DFT results

According to HSE06 hybrid DFT, In8Sr(100) surface [I4/mmm, no. 139] (14.7 Å film) has a calculated band gap of 0.00 eV. According to OFR2, MoTa7 [I4/mmm, no. 139] has a calculated band gap of 0.00 eV. According to sX-LDA, the (001) surface of magnesium metatitanate (MgTiO3) [P-1, no. 2] (10.1 Å film) has a calculated band gap of 5.18 eV. Measurements on bulk MgTiO3 (geikielite, R-3) find a band gap of 3.7 eV. According to HSE06 hybrid DFT, Pt7Hf(100) surface [I4/mmm, no. 139] (7.9 Å film) has a calculated band gap of 0.00 eV. According to N12-SX, Al3Ga2InP6 [C2, no. 5] has a calculated band gap of 2.47 eV. According to PBEsol+DMFT, the (110) surface of iron disilicide (FeSi2) [Fm-3m, no. 225] (7.6 Å film) has a calculated band gap of 0.00 eV. Experimentally, bulk FeSi2 (orthorhombic β, Cmce) has a band gap of 0.85 eV (298 K, direct). At the r2SCAN meta-GGA level, a thin film exposing the (10-11) face of PtRh (about 9 Å thick ({533} on the underlying cubic axes), with Co for the outermost Pt) shows a calculated band gap of 0.00 eV. According to HSE06 hybrid DFT, the (100) surface of strontium molybdate(VI) (SrMoO4) [Cmcm, no. 63] (3.8 Å film) has a calculated band gap of 5.96 eV.